How well do first-principles methods describe orthorhombic Ba2GdCu3O7?

### Bulk modulus
| source | value | notes |
|---|---|---|
| measured | 155 GPa | powder, oxygen-deficient O7-δ, high-pressure X-ray diffraction |
| r2SCAN+U | 121 GPa | calculated |
| r2SCAN | 127 GPa | calculated |

### Debye temperature
| source | value | notes |
|---|---|---|
| measured | 374 K | calorimetric, nominal O7-δ |
| r2SCAN | 425 K | calculated |